First-principles data

1. transition state for diffusion of H into the stepped Mo(321) surface, adsorbed hydrogen at 14.4 atoms per nm² (8 per cell), only the most loosely bound atom going subsurface, between its most favorable sites on the surface and at most 2.15 Å below it: rev-vdW-DF2 lower of the two H vibrational frequencies perpendicular to the path (host atoms fixed) 1428 1/cm, upper transverse-mode frequency of hydrogen in the rigid-lattice approximation 1934 1/cm